TaVIr6Al4 in I4/mmm, #139, +2.4% strain along the [001] axis, no transverse cell relaxation; rMS-RPBEl; density of states within about 0.4 eV of the Fermi energy: 0.379 states/eV per atom; strain energy per atom: 8.868 meV atom⁻¹; uniaxial tensile stress (negative in compression): 8.486 GPa